First-principles data

At the HSE06 hybrid DFT level, Mg5Se2STe2 [Cm] (remark: doubtful: it includes the strain energy of another functional's geometry) shows an energy of mixing from Mg5Se3Te2 and Mg5S3Te2 in the Imm2 structure of 1.632 meV/atom.
At the HSE06 hybrid DFT level, CsNbBr₆ [R-3m, no. 166] shows a volume of 40.7 Å³ per atom.
At the r2SCAN meta-GGA level, Ni₅Cu [P4/mmm, no. 123] shows a formation energy of 0.02 eV per atom.
At the r2SCAN meta-GGA level, TaZr₂SiC₄ [P3m1, no. 156] (at a pressure of 4.5 GPa) shows a lattice constant a of 3.472 Å, a lattice constant c of 10.68 Å, a density of 6.546 g/cm³, a mean distance to the nearest neighbour of 2.001 Å and a mean distance from the Zr site to its 4 nearest neighbours of 2.154 Å.
According to PET-MAD-S 1.6 (machine-learned potential), BeHg₃TeS₃ [R3m, no. 160] (remark: without LO-TO splitting) has a highest zone-center phonon frequency of 535 cm⁻¹.
At the rVV10 level, ordered Bi₂Se₀.₅Te₂.₅ [R-3m, no. 166] (+0.8% uniaxial deformation along [1-100]) shows a volume of 35.1 Å³ per atom.
At the r2SCAN meta-GGA level, Sr₂HfS₄ [Pbam, no. 55] (uniaxially strained by +1% along [010], zero transverse strain) shows an energy relative to the unstrained cell of 0.575 meV/atom and a uniaxial stress, positive in tension of 0.728 GPa.
According to rev-vdW-DF2, V₄MoAl [P4/mmm, no. 123] (remark: doubtful: it includes the strain energy of another functional's geometry) has a formation energy of -0.12 eV per atom.
According to HSE06 hybrid DFT, Sc2InP [C2/m] has a volume of 21.9 Å³ per atom.
According to DFT (PBEsol), InSn [P6₃/mmc, no. 194] (remark: without LO-TO splitting) has a highest zone-center phonon frequency of 126 cm⁻¹.
According to DFT (PBEsol), CaTi2O4-type MgAl₂O₄ (uniaxially strained by +2.25% along [100], zero transverse strain) has a lowest optical phonon at the zone centre (negative if imaginary) of 102.1 cm⁻¹, a mean electronic relative permittivity of 3.364 and a long-wavelength refractive index (mean over directions) of 1.834. Experiment gives unstrained MgAl2O4 (Fd-3m) an electronic permittivity of 3 (square of refractive index). Experiment gives unstrained MgAl2O4 (spinel, Fd-3m) a refractive index of 1.72 (visible light).
At the HSE06 hybrid DFT level, Ba2IrO4 [I4/mmm] (+0.5% biaxial strain in the (110) plane) shows a density of states within about 0.2 eV of the Fermi level of 0.397 states/eV per atom, an energy relative to the unstrained cell of 0.502 meV/atom and a mean in-plane stress, positive in tension of 1.037 GPa.